Calculated properties

A Ga atom (bonded to 4 O; to 5 O without the defect; 2.36 Å from the defect) at an O vacancy (charge +2; the missing O was bonded to 3 Ga and 1 Zn; nearest metals Ga at 2.4 Å, Ga at 2.4 Å, Ga at 2.5 Å, Zn at 2.7 Å and Zn at 3.0 Å) in a-GaZnO (Ga:Zn = 2:1) was studied in r²SCAN (remark: such values missed their lab check; a learned potential made the glass; includes a lasting rearrangement of the glass), where its gallium-71 quadrupolar coupling C_Q equals -17.2 MHz and its electric field gradient asymmetry parameter equals 0.81.

A Ga atom (bonded to 4 O at 1.81 to 1.90 Å) (the lower in coupling of 2 such) in amorphous multicomponent oxide with In, Ga and Zn cations in a mole ratio of 1:4:1 (quenched sample no. 5, free of defects) was studied in r2SCAN with semicore states (remark: such values missed their lab check; a learned potential made the glass), where its gallium-71 quadrupolar coupling C_Q equals 10.7 MHz.

A Ga atom (bonded to 4 O; 3.34 Å from the defect) at an O vacancy holding one H (charge +1; as H on metal; the missing O was bonded to 1 Ga and 3 Zn; nearest metals Ga at 1.8 Å, Zn at 2.3 Å, Zn at 2.4 Å, Zn at 2.5 Å and Zn at 3.6 Å) in a-GaZnO (Ga:Zn = 1:2) was studied in HSE06 on r2SCAN geometries (remark: such values missed their lab check; a learned potential made the glass), where its gallium-71 quadrupolar coupling C_Q equals 24.3 MHz.

Within r2SCAN with semicore states, a Ga atom (bonded to 5 O at 1.88 to 2.04 Å) in a-GaZnO (Ga:Zn = 5:1) (quenched sample no. 7, free of defects) (remark: such values missed their lab check; a learned potential made the glass; the sign means little, as η is near 1) is found to have a gallium-71 quadrupolar coupling C_Q of 31.8 MHz.

Within HSE06 on r2SCAN geometries, a Ga atom (neighbours O at 1.88, 1.89, 1.90 and 2.00 Å; H at 1.77 Å; nearest metal In at 2.96 Å; 1.77 Å from the defect) at interstitial H (charge -1; as H on metal; nearest metals Ga at 1.8 Å, In at 1.9 Å, Ga at 2.5 Å, Ga at 2.9 Å and Ga at 3.1 Å) in a-InGaO (In:Ga = 2:1) (remark: such values missed their lab check; a learned potential made the glass; usually not the lowest form at this charge) is found to have a gallium-71 quadrupolar coupling C_Q of -11.5 MHz and an electric field gradient asymmetry parameter of 0.47.

A Ga atom (bonded to 5 O; to 4 O without the defect; 2.48 Å from the defect) at interstitial H (charge -1; as a hydroxyl; nearest metals Ga at 2.3 Å, Ga at 2.5 Å, In at 2.6 Å, Ga at 2.6 Å and In at 2.9 Å) in a-InGaO (In:Ga = 1:1) was studied in LAK on r2SCAN geometries (remark: such values missed their lab check; a learned potential made the glass; metals trap two of the electrons, and in HSE06 such forms are almost never as stable as charge +1; includes a lasting rearrangement of the glass), where its gallium-71 quadrupolar coupling C_Q equals 22.1 MHz.

Within LAK on r2SCAN geometries, a Ga atom (bonded to 4 O; 2.88 Å from the defect) at an O vacancy with one H 2.5 Å away (charge -1; as H on metal; the missing O was bonded to 2 In, 1 Ga and 1 Zn; the metals nearest to the vacant site are In at 1.8 Å, In at 1.9 Å, Ga at 2.3 Å, Zn at 2.5 Å and Zn at 3.7 Å) in amorphous multicomponent oxide with In, Ga and Zn cations in a mole ratio of 1:3:2 (remark: such values missed their lab check; a learned potential made the glass; metals trap two of the electrons, and in HSE06 such forms are almost never as stable as charge +1) is found to have a gallium-71 quadrupolar coupling C_Q of 11.1 MHz.

Within LAK on r2SCAN geometries, a Ga atom (bonded to 4 O; 2.59 Å from the defect) at interstitial H (charge -1; as a hydroxyl; nearest metals Ga at 2.5 Å, Ga at 2.6 Å, In at 2.7 Å, In at 3.2 Å and Ga at 3.2 Å) in a-InGaO (In:Ga = 1:2) (remark: such values missed their lab check; a learned potential made the glass; metals trap two of the electrons, and in HSE06 such forms are almost never as stable as charge +1) is found to have a gallium-71 quadrupolar coupling C_Q of 17.2 MHz.

A Ga atom (with a share of the trapped electrons; neighbours O at 1.84, 1.93 and 2.01 Å; nearest metal Zn at 2.39 Å; 1.67 Å from the defect) at an O vacancy with one H 3.5 Å away (charge -1; as H on metal; the missing O was bonded to 1 Ga and 3 Zn; the metals nearest to the vacant site are Zn at 1.5 Å, Ga at 1.7 Å, Zn at 2.0 Å, In at 3.3 Å and Ga at 3.5 Å) in amorphous multicomponent oxide with In, Ga and Zn cations in a mole ratio of 3:2:1 was studied in r²SCAN (remark: such values missed their lab check; a learned potential made the glass; metals trap two of the electrons, and in HSE06 such forms are almost never as stable as charge +1), where its gallium-71 quadrupolar coupling C_Q equals -29.9 MHz and its electric field gradient asymmetry parameter equals 0.87.

A Ga atom (bonded to 4 O at 1.84 to 1.89 Å) (the lower in coupling of 2 such) in amorphous Ga2O3 (defect-free, quenched sample 7) was studied in r2SCAN with semicore states (remark: such values missed their lab check; a learned potential made the glass), where its gallium-71 quadrupolar coupling C_Q equals -5.9 MHz.

Within LAK on r2SCAN geometries, a Ga atom (bonded to 4 O; to 5 O without the defect; 2.31 Å from the defect) at an O vacancy with one H 2.2 Å away (charge -1; as H on metal; the missing O was bonded to 1 Ga and 3 Zn; the metals nearest to the vacant site are Zn at 1.5 Å, Zn at 1.9 Å, Zn at 2.1 Å, Ga at 2.3 Å and Ga at 3.4 Å) in a-GaZnO (Ga:Zn = 1:1) (remark: such values missed their lab check; a learned potential made the glass; the structure isn't a minimum in HSE06; metals trap two of the electrons) is found to have a gallium-71 quadrupolar coupling C_Q of 29.9 MHz.

A Ga atom (bonded to 4 O; 1.50 Å from the defect) at an O vacancy (charge 0; the missing O was bonded to 2 Ga and 1 Zn; nearest metals Ga at 1.5 Å, Ga at 1.7 Å, Zn at 2.1 Å, Ga at 3.2 Å and In at 3.5 Å) in amorphous multicomponent oxide with In, Ga and Zn cations in a mole ratio of 10:1:1 was studied in HSE06 on r2SCAN geometries (remark: such values missed their lab check; a learned potential made the glass; it may ionize in a larger cell), where its gallium-71 quadrupolar coupling C_Q equals -16.3 MHz.

Within LAK on r2SCAN geometries, a Ga atom (bonded to 4 O; 2.61 Å from the defect) at interstitial H (charge -1; as a hydroxyl; nearest metals Zn at 2.3 Å, Zn at 2.4 Å, Ga at 2.5 Å, Ga at 2.6 Å and Zn at 2.7 Å) in amorphous In-Ga-Zn oxide (In:Ga:Zn = 2:3:1) (remark: such values missed their lab check; a learned potential made the glass; metals trap two of the electrons, and in HSE06 such forms are almost never as stable as charge +1; the sign means little, as η is near 1) is found to have a gallium-71 quadrupolar coupling C_Q of 5.8 MHz.

A Ga atom (bonded to 5 O; 2.41 Å from the defect) at an O vacancy (charge 0; the missing O was bonded to 4 Ga; nearest metals Ga at 1.5 Å, Ga at 2.0 Å, Ga at 2.3 Å, Ga at 2.4 Å and Ga at 3.3 Å) in a-InGaO (In:Ga = 1:5) was studied in LAK on r2SCAN geometries (remark: such values missed their lab check; a learned potential made the glass), where its gallium-71 quadrupolar coupling C_Q equals -14.0 MHz.

A Ga atom (bonded to 5 O at 1.88 to 2.02 Å) in amorphous multicomponent oxide with In, Ga and Zn cations in a mole ratio of 1:2:1 (quenched sample no. 8, free of defects) was studied in LAK on r2SCAN geometries (remark: such values missed their lab check; a learned potential made the glass), where its gallium-71 quadrupolar coupling C_Q equals -15.2 MHz.

A Ga atom (bonded to 4 O; 3.71 Å from the defect) at an O vacancy with one H 2.3 Å away (charge -1; as H on metal; the missing O was bonded to 2 Ga and 1 Zn; the metals nearest to the vacant site are Ga at 1.6 Å, Ga at 1.8 Å, Zn at 2.5 Å, Zn at 2.9 Å and Zn at 3.3 Å) in a-GaZnO (Ga:Zn = 1:5) was studied in HSE06 on r2SCAN geometries (remark: such values missed their lab check; a learned potential made the glass; metals trap two of the electrons, and in HSE06 such forms are almost never as stable as charge +1), where its gallium-71 quadrupolar coupling C_Q equals 12.8 MHz.